When the initial uptake of pentakis(dimethylamido)tantalum with no inhibitor on bare Ru(0001) as against amorphous SiO2 with 4.1 × 10¹⁴ OH/cm² (precursor partial pressure 10 Pa) is calculated with transition-state theory on r2SCAN+rVV10 (no better than guessing on published processes) (remark: this method missed its lab check on sticking probabilities; first steps on ideal surfaces, not a film's selectivity; one patch of a glass that a learned potential made; the slab has a lower form; this approach missed its lab check on selectivity; uptake on Ru(0001) may be too high), the log10 of the Ru(0001)/SiO2 uptake rate ratio at 150 °C is 0.0, the log10 of the Ru(0001)/SiO2 uptake rate ratio at 250 °C is 0.0 and the log10 of the Ru(0001)/SiO2 uptake rate ratio at 350 °C is 0.0.